First-principles data

Compound	Symmetry	System	Functional	Remark	a<sub>iso</sub>(²⁷Al) [MHz]	b(²⁷Al) = (A<sub>∥</sub> − A<sub>iso</sub>)/2 [MHz]
wurtzite AlN	P63mc	Si on Al's site next to Ti on Al's site, charge -1, spin 3/2, about C1 symmetry, nucleus: Al with 4 N at 1.82 to 1.91 Å, 3.32 Å from the atom with the most spin	DD-PBE0 on HSE06 geometries	the isotropic part lacks core polarization	9.22	0.43
alpha-aluminum oxide	-	substitutional Ge impurity at the Al site next to a substitutional Zr impurity at the Al site (Ge<sub>Al</sub>–Zr<sub>Al</sub>), charge -1, spin 1/2, about C3 symmetry, nucleus: Al with 6 O at 1.79 to 1.99 Å, 2.99 Å from the atom with the most spin, mean of 3 alike	PBEsol on HSE06 geometries	the isotropic part lacks core polarization	6.87	0.42